Simulation summary

Crystal, Space group, System, Functional, Remark, Result
NbTe4, C2/c, "Cd substituting for Nb, 1 in 6", BLYP, -, theoretical energy gap between occupied and unoccupied states 0.000 eV
Fe2 Pd7(010), #69, thickness t = 11.3 Å, optPBE-vdW, doubtful: it includes the strain energy of another functional's geometry, surface energy 1.53 J/m²
Sb3Se2S, P1, -, rev-vdW-DF2, -, D_calc 5.460 g/cm³; mean NN distance 2.638 Å; lattice parameter a 5.678 Å; b 7.577 Å; cell length c 8.830 Å; average distance between Se and its 2 nearest neighbours 2.719 Å
Co5Pd, P-3m1, "(10-10) surface, 4.4 Å film", LDA, -, N(E) within ~0.2 eV of EF 1.184 states/eV per atom; degree of spin polarisation around EF -73.27 %; maximum local spin moment 1.918 Bohr magnetons
Ag1 Mg1 Sc4 Zn2, #166, "Hg_Ag, 25% Hg doping", GGA-PBEsol, -, N(E) within ~0.4 eV of EF 0.922 states/eV per atom
Cr1 Na2 Sc1 Se4, #10, "Co_Cr, 1 out of 4", GGA-PBEsol, -, total spin magnetic moment of the cell 9 Bohr magnetons; maximum local spin moment 2.921 Bohr magnetons
CuSe2Cl, P21/c, "sheet, 1 layer", HSE06+D3(BJ), -, effective mass of electrons 1.10 m_0
Ag3 Cs1 F6, #1, "V_Ag⁰ (site 2 of 3), 30-atom simulation cell, with respect to the elemental phases", r2SCAN+D3(BJ), doubtful: it includes the strain energy of another functional's geometry, defect formation enthalpy ΔHf 0.79 eV